Simulation summary

With r2SCAN (VASP, relaxed), we obtain for Se for Ge in plane 1 (site 7, with 3 Ti, 1 Ge and 2 Si as neighbours) at a contact of amorphous Ti0.50(Si,Ge)0.50 on Si0.5Ge0.5, wide sample 2 an energy change on segregation from the bulk of -1.92 eV, an n-SBH change of -0.0172 eV and a V_doped − V_undoped of 5.42 Å3. Calculations on S substituting for Si in plane 2 (site 1, 4 Si neighbors) at the a-Ti0.50Si0.50/Si interface, sample 14 with r2SCAN (our DFT code, on VASP's structure) yield an energy change on segregation from the bulk of -1.79 eV and an n-SBH change of 0.00898 eV. Calculations on Sn substituting for Si in plane 3 (site 1, 4 Si neighbors) at the a-Ti0.50Si0.50/Si interface, sample 11 with r2SCAN (VASP, relaxed) yield an energy change on segregation from the bulk of 0.0591 eV, an n-SBH change of -0.0264 eV and a V_doped − V_undoped of 7.40 Å3.